Calculated properties

formula & symmetry & method & formation energy from the elements [eV atom⁻¹] \\
\hline
tetragonal CsNaZnS2 & I-4m2, #119 & DFT-r2SCAN & -1.15 \\